Pt₂Cu₂Au₃ (space group P-1, no. 2) / r2SCAN meta-GGA / resistivity–mean free path product along the worst axis: 14.0 ×10⁻¹⁶ Ω m²